Calculated properties

According to r²SCAN+rVV10, the reaction N-AlMe2* + NH3 + NH3 → N-AlMe(NH2)* + CH4 + NH3 (co-reactant's ligand exchange; following N-H* + AlMe3 → N-AlMe2* + CH4; the grafted Al is bonded to one N and two NH2 of the surface) on NH2/NH-terminated β-Si3N4(0001) (6.0 NH2 nm⁻², 6.0 NH nm⁻²) (surface cell area 1.50 nm²) has a zero-point correction to the activation barrier (from the adsorbed state) of -0.11 eV, a zero-point correction to the transition-state energy (relative to the separated reactants) of 0.05 eV and a zero-point correction to the co-adsorption energy of both molecules before reaction of 0.16 eV.

At the r2SCAN meta-GGA level, near-interface oxygen vacancy in a-Al2O3/a-InGaZn4O7 (interface 2, depth 1.4 Å into a-InGaZn4O7, CN(In) = 2, CN(Zn) = 2, Fermi energy at the a-InGaZn4O7 VBM, molecular O2 as reference) (remark: one site in one model; not converged with the cell's size; a lower structure may be missing; not checked against measurements) shows a formation energy (charge +2) of 1.39 eV.

At the transition-state theory on r²SCAN+rVV10 level, the reaction Si-O + HF → Si-F + H-O of one molecule with one Si-O bond in Al2SiO5 in non-crystalline form (one typical bond, r = 1.63 Å, θ(Si–O–Si) = 170°, nearest neighbors of attacked Si: 4 O, of leaving O: 2 Si) (remark: not checked against measurements; a learned potential made the glass; other bonds change too; the highest of 2 saddles; includes the molecule's move from another atom, where it may react more easily; rough, as the saddle's unstable mode wasn't resolved; no tunnelling or back reaction) shows a log10 of the prefactor in s⁻¹ (including the zero-point term, 25 °C) of 12.1, a log10 of the prefactor in s⁻¹ (including the zero-point term, 400 °C) of 12.6 and a log10 of the prefactor in s⁻¹ (including the zero-point term, 900 °C) of 12.8.

At the r2SCAN meta-GGA level, Co substituting for Si at the coincidence interface of B20 CoSi(001) with Ru(0001) (0.96 nm² per antisite atom, 5:15 coincidence of surface unit cells, 11.6° in-plane rotation, strain in Ru of 2.5% and -1.4%) (remark: this method missed its lab check; an idealized interface, with no sites tried inside the Ru; the host has moments that may be an artifact; the interface was relaxed in a higher electronic state; the conductor would break within itself first) shows a Rice-Wang change in the work of separation per antisite atom (negative if embrittling) (antisite atom on the Ru fracture surface) of 1.93 eV and a change in the work of separation per area (antisite atom on the Ru fracture surface) of 0.32 J/m².

At the HISS + transition-state theory with a kT/h prefactor level, a Si dangling bond (backed by two Si and one Ge, a model of the Pb1 centre) near the interface of SiO2/Si0.5Ge0.5(001) interface with the Si0.5Ge0.5 strained to Si (1.0 Å into the Si0.5Ge0.5 from interface 1, total charge 0, reaction: Si• + H2 → Si-H + H) (remark: one path at one site in one model; the same calculation in HSE06 missed its lab check) shows a log10 of the zero-point-corrected forward rate per second (at 125 °C) of -0.6, a log10 of the zero-point-corrected forward rate per second (at 400 °C) of 5.1, a log10 of the zero-point-corrected reverse rate per second (at 125 °C) of 10.7 and a log10 of the zero-point-corrected reverse rate per second (at 400 °C) of 11.8.

According to r2SCAN meta-GGA, Si_{i} diffusion in hafnium dioxide (Pca21, #29) (path: the lowest for long-range travel along one line, charge 0) (remark: not checked against measurements) has a migration barrier of 1.41 eV.

According to HSE06 on r²SCAN geometries, a Zn atom (with a share of the trapped electrons; neighbours O at 2.02, 2.10 and 2.18 Å; nearest metal Zn at 2.57 Å; 1.58 Å from the defect) at an O vacancy (charge 0; the missing O was bonded to 2 In and 2 Zn; nearest metals Zn at 1.6 Å, Zn at 1.9 Å, In at 2.1 Å, In at 2.5 Å and Ga at 3.4 Å) in amorphous In-Ga-Zn oxide (In:Ga:Zn = 2:1:1) (remark: such values missed their lab check; a learned potential made the glass) has a quadrupole coupling C_Q of ⁶⁷Zn of -16.1 MHz and a field-gradient asymmetry η of 0.24.

At the r2SCAN meta-GGA level, a Zn atom (bonded to 4 O; 3.53 Å from the defect) at an O vacancy (charge +2; the missing O was bonded to 1 In, 1 Ga and 1 Zn; nearest metals Zn at 2.4 Å, In at 2.5 Å, Ga at 2.7 Å, Zn at 3.0 Å and In at 3.2 Å) in underdense amorphous InGaZnO4 of density 5.53 g/cm³ (remark: not checked against measurements; a learned potential made the glass; without the cell's charged background, about 0.2 eV higher per unit of positive charge; with the core hole its sign may differ) shows an initial-state Zn 1s binding-energy shift (relative to its element's mean in the defect-free film) of 0.06 eV and an initial-state Zn 1s binding-energy shift (relative to the same atom without the defect) of -0.07 eV.